Calculated properties

half-Heusler MgNiSb (space group F-43m) by PBEsol + Boltzmann transport (remark: the same calculation in r2SCAN missed its lab check) -> electron-phonon resistivity ρ_e-ph at T = 295 K 7.96 μΩ-cm, electron-phonon resistivity ρ_e-ph at T = 373 K 10.3 μΩ-cm, electron-phonon resistivity ρ_e-ph at T = 673 K 18.9 μΩ-cm
Cu in place of one Si atom 4.5 Å below the Si-terminated hexagonal MoSi2(10-11) surface by BEEF-vdW on rescaled rev-vdW-DF2 geometries (remark: the same calculation in rev-vdW-DF2 missed its lab check on pure metals) -> substitutional energy of Cu at the Si site (μ_Cu and μ_Si from the pure solids) 1.18 eV
the gas-phase dissociative ionization e⁻ + WHCl → WCl⁺ + H + 2 e⁻ by CCSD(T)//ωB97X-D3(BJ) (remark: not checked against measurements) -> thermochemical threshold at 0 K 10.87 eV
In-Ga-Zn oxide (amorphous, 2:2:1 metal atomic ratio), O atom (of a hydroxyl; neighbours Ga at 1.88 Å (which has 4 O), In at 2.13 Å (5 O); H at 0.972 Å; 0.97 Å from the defect) at interstitial H (charge -1; as a hydroxyl; nearest metals Ga at 2.3 Å, In at 2.7 Å, Ga at 2.9 Å, In at 2.9 Å and Ga at 2.9 Å) by r2SCAN ΔSCF (remark: a learned potential made the glass; metals trap two of the electrons, and in HSE06 such forms are almost never as stable as charge +1; without the cell's charged background, about 0.2 eV higher per unit of positive charge) -> oxygen 1s core-level binding energy minus its mean value in the film without defects 2.15 eV
pseudomorphic Ta/Pd(111), 1-ML overlayer by r2SCAN+rVV10 (remark: the program warned about an electronic state; the slab's magnetism may be an artefact) -> electron work function 5.25 eV, shortest adlayer–Pd(substrate) interatomic distance, first adlayer 2.74 Å, Bader partial charge per atom in the first layer 0.40 e, surface-layer spin moment per atom, magnitude, from Hirshfeld analysis 0.19 μB, d-band center of the top layer relative to the Fermi level 0.97 eV
bare Mo(110), reaction MeSH → CH3S* + H* (MeSH = methanethiol), 1.12 nm² cell by optB88-vdW//r2SCAN+rVV10 (remark: not checked against measurements) -> energy of the adsorbed products relative to the separated reactants -3.14 eV
perovskite-structured SrTiO3, film orientation: (111), biaxial strain: -0.5%, SG: P-1, axes: pseudocubic a ≤ b ≤ c, T: 0 K, single domain, constant strain by r2SCAN+rVV10 with PBEsol's Born charges and ε∞ (remark: this method missed its lab check; functionals disagree on whether it's polar; its symmetry isn't settled; omits the quantum motion that keeps real SrTiO3 non-polar) -> relative permittivity normal to the film between −1 and +1 MV/cm 272, electric-field-induced polarisation normal to the film plane at 1 MV/cm 23.97 μC/cm2, out-of-plane energy storage density at 1 MV/cm 6.44 J/cm³
gas-phase dissociative electron attachment e⁻ + iPrCpH → C8H11 (SMILES C[C](C)C1=CC=CC1) + H⁻, parent molecule: 1-isopropylcyclopentadiene by ωB97M-V//ωB97X-D3(BJ) (remark: not checked against measurements) -> thermochemical threshold at 0 K 2.48 eV
amorphous InGaZnO4 with a low mass density of 5.24 g cm⁻³, Ga atom (bonded to 5 O; 3.62 Å from the defect) at an O vacancy holding one H (charge -1; as H on metal; the missing O was bonded to 1 Ga and 2 Zn; nearest metals Zn at 1.6 Å, Ga at 1.7 Å, Zn at 2.1 Å, Zn at 2.8 Å and Zn at 3.7 Å) by HSE06 on r2SCAN geometries (remark: such values missed their lab check; a learned potential made the glass; it may ionize in a larger cell; metals trap two of the electrons, and in HSE06 such forms are almost never as stable as charge +1) -> ⁷¹Ga C_Q -10.6 MHz
monoclinic HfO2 (space group P21/c), interstitial W, charge +1, spin 1/2, about C1 symmetry, nucleus: O with 4 Hf at 2.13 to 2.35 Å, 2.85 Å from the atom with the most spin by PBEsol on HSE06 geometries -> isotropic part of the ¹⁷O hyperfine tensor -27.7 MHz, ¹⁷O dipolar hyperfine coupling T (A∥ = a_iso + 2T) -7.06 MHz, quadrupolar coupling constant χ of oxygen-17 0.56 MHz, Voronoi spin population of the atom 0.063 electrons
hexagonal cobalt (space group P6_3/mmc), cleavage along a (0001) plane decorated with H interstitials, Γ_H = 9.56 nm⁻² (1 per 2 primitive 2D cells), cell charge q = 0, cleaved between atomic planes spaced by 1.98 Å by DFT (PBEsol) (remark: not checked against measurements) -> change in unrelaxed cleavage energy per H atom with respect to the pristine crystal -0.56 eV, critical cleavage stress σ_c for rigid separation 33.0 GPa, relative change in peak traction with respect to the pure crystal -9.1 %
gaseous Pd(MeCp)2 by ωB97M-V//PBE0-D3(BJ) (remark: a ground state's spin is unsure) -> spin multiplicity of the lowest-energy spin state 3
amorphous In-Ga-Zn oxide (In:Ga:Zn = 1:1:2), O atom (bonded to 4 Zn at 1.95 to 2.14 Å), defect-free, quenched sample 2 by HSE06 on r2SCAN geometries (remark: such values missed their lab check; a learned potential made the glass) -> C_Q(¹⁷O) 3.29 MHz
In-Ga-Zn oxide (amorphous, 2:1:1 metal atomic ratio), O atom (neighbours Ga at 1.94 Å (which has 5 O), Zn at 2.00 Å (5 O), In at 2.10 Å (5 O)), melt-quench model no. 1, without defects by LAK ΔSCF on r2SCAN geometries (remark: not checked against measurements; a learned potential made the glass) -> oxygen 1s core-level binding energy minus its mean value in the film without defects 0.25 eV
gas-phase ion-pair formation e⁻ + Cu(OH)(Me-amd) → Cu(Me-amd)⁺ + OH⁻ + e⁻, Me-amd: N,N'-dimethylacetamidinato by ωB97M-V//ωB97X-D3(BJ) (remark: not checked against measurements) -> thermochemical threshold at 0 K 8.26 eV
W(110) (clean surface), Si2Cl6 adsorbed, 1.13 nm² supercell, gas pressure 10 Pa by transition-state theory on rev-vdW-DF2//r2SCAN+rVV10 (remark: this method missed its lab check on desorption; a lower, reacted state exists) -> log10 of the fractional coverage of physisorbed or chemisorbed intact molecules in equilibrium with the gas at 250 °C, not counting reactions -7.5